DFT results

We ran r2SCAN meta-GGA on the (001) orthorhombic ordered Na₂Zn₀.₅Cd₀.₅S₂ surface [I222] (5.4 Å thick layer) and found that its surface energy is 0.34 J/m².
We ran PET-OMat-S (machine-learned potential) on the (100) tetragonal YIrCoSi₂ surface [I4̄m2] (6.0 Å thick layer) and found that its surface energy is 2.00 J/m².
When the (110) monoclinic SrZn₂N₂ surface [P2/m] (7.6 Å thick layer) is calculated with r²SCAN+D3(BJ) (remark: doubtful: it includes the strain energy of another functional's geometry), the surface energy is 0.51 J/m².
When the (100) tetragonal HgCd₂SeTe₂ surface [I4̄m2] (4.6 Å thick layer) is calculated with GGA-PBE, the surface energy is 0.14 J/m².
We ran GGA-PBE on the (110) cubic Co surface [Fm3̄m] (8.6 Å thick layer) (remark: doubtful: it includes the strain energy of another functional's geometry) and found that its surface energy is 2.46 J/m². When Co (Fm-3m) is measured, the mean surface energy is 2.282 J/m² (high temperature, near melting point).
When the (010) monoclinic RuCoNi surface [P2₁/m] (3.8 Å thick layer) is calculated with vdW-DF (remark: doubtful: it includes the strain energy of another functional's geometry), the surface energy is 2.47 J/m².
When the (001) surface of rutile CrO2 [P42/mnm] (7.3 Å film) is calculated with MACE-MPA-0 (machine-learned potential), the surface energy is 1.39 J/m².
We ran DFT-LDA on the (010) monoclinic ordered Ga₀.₂₅Al₀.₇₅As₀.₇₅Sb₀.₂₅ surface [Cm] (8.1 Å thick layer) and found that its surface energy is 0.79 J/m².
When the (112̄0) rhombohedral TaHgS₂ surface [R3̄m] (9.9 Å thick layer) is calculated with GGA-PBEsol, the surface energy is 0.59 J/m².
When the (110) surface of zinc-blende GaN [F-43m] (6.4 Å film) is calculated with GGA-PBE, the surface energy is 1.68 J/m².
We ran GGA-PBEsol on the (100) monoclinic Fe₄Co surface [C2/m] (6.9 Å thick layer) (remark: doubtful) and found that its surface energy is 3.59 J/m².
When the (001) rocksalt AlAs surface (7.9 Å thick layer) is calculated with GGA-PBE (remark: doubtful: it includes the strain energy of another functional's geometry), the surface energy is 0.47 J/m².
We ran GGA-PBEsol on the (100) orthorhombic ordered Hf₀.₅Ti₀.₅Si surface [Pmn2₁] (3.7 Å thick layer) and found that its surface energy is 2.19 J/m².
We ran GGA-PBEsol on the (112̄0) hexagonal MoRu surface [P6̄m2] (6.8 Å thick layer) and found that its surface energy is 3.05 J/m².
We ran optB88-vdW on the (100) surface of La3Sc [Imm2] (7.2 Å film) (remark: doubtful: it includes the strain energy of another functional's geometry) and found that its surface energy is 0.88 J/m².
We ran MACE-MPA-0 (machine-learned potential) on the (110) cubic LiPdGa₂ surface [Fm3̄m] (6.6 Å thick layer) and found that its surface energy is 0.68 J/m².
We ran SCAN on the (112̄0) trigonal ordered Sc₀.₅Al₀.₅N surface [P3m1] (10.0 Å thick layer) (remark: doubtful: it includes the strain energy of another functional's geometry) and found that its surface energy is 1.53 J/m².
We ran r2SCAN meta-GGA on the (101̄0) hexagonal WN surface [P6₃mc] (5.1 Å thick layer) (remark: doubtful: it includes the strain energy of another functional's geometry) and found that its surface energy is 1.15 J/m².
We ran GGA-PBE on the (112̄0) hexagonal MoP surface [P6̄m2] (11.3 Å thick layer) and found that its surface energy is 2.37 J/m².
When the (110) surface of γ-CuBr [F-43m] (11.8 Å film) is calculated with GGA-PBEsol (remark: doubtful: the cells may differ in a second way, such as a distortion that only some of them made, so their differences needn't come from the stated change), the surface energy is -0.03 J/m².
When the (010) monoclinic ordered LiGa₀.₅Al₀.₅O₂ surface [C2/m] (4.3 Å thick layer) is calculated with GGA-PBE, the surface energy is 1.76 J/m².
We ran GGA-PBEsol on the (0001) Te-I surface (5.9 Å thick layer) and found that its surface energy is 0.22 J/m².
We ran GGA-PBEsol on the (110) monoclinic ordered In₀.₅Ga₀.₅TlSe₂ surface [P2/m] (6.8 Å thick layer) and found that its surface energy is 0.21 J/m².
We ran GGA-PBEsol on the (001) m-HfO₂ surface (5.2 Å thick layer) and found that its surface energy is 1.45 J/m².
When the (110) tetragonal Nb₂Cr₂CN surface [P4mm] (4.3 Å thick layer) is calculated with GGA-PBE (remark: doubtful: it includes the strain energy of another functional's geometry), the surface energy is 1.94 J/m².
When the (100) surface of Si3CGe2 [Imm2] (3.6 Å film) is calculated with PET-MAD-S 1.6 (machine-learned potential), the surface energy is 0.98 J/m².
When the (112̄0) rhombohedral ordered In₀.₆Ga₀.₄P₀.₄As₀.₆ surface [R3m] (8.2 Å thick layer) is calculated with PET-OMat-S (machine-learned potential), the surface energy is 0.46 J/m².
We ran MACE-MPA-0 (machine-learned potential) on the (11-20) surface of Pb2STe [R-3m] (6.5 Å film) and found that its surface energy is 0.40 J/m².
When the (001) rocksalt BaSe surface [Fm3̄m] (13.1 Å thick layer) is calculated with LDA (VWN) (remark: doubtful: it includes the strain energy of another functional's geometry), the surface energy is 0.40 J/m².
We ran GGA-PBEsol on the (110) Nb surface (14.0 Å thick layer) (remark: doubtful: it includes the strain energy of another functional's geometry) and found that its surface energy is 2.44 J/m². Experimentally, Nb (Im-3m) has a mean surface energy of 2.1 J/m² (high temperature, near melting point).
When the (101̄1) trigonal TiO₂ surface [P3₂21] (7.8 Å thick layer) is calculated with PET-OMAD-S+D3(BJ) (machine-learned potential), the surface energy is 0.37 J/m². Experimentally, TiO2 (rutile, P42/mnm) has a mean surface energy of 2.2 J/m² (calorimetry).
When the (100) orthorhombic Nb₂CN surface [Imm2] (7.5 Å thick layer) is calculated with r2SCAN meta-GGA (remark: doubtful: it includes the strain energy of another functional's geometry), the surface energy is 2.86 J/m².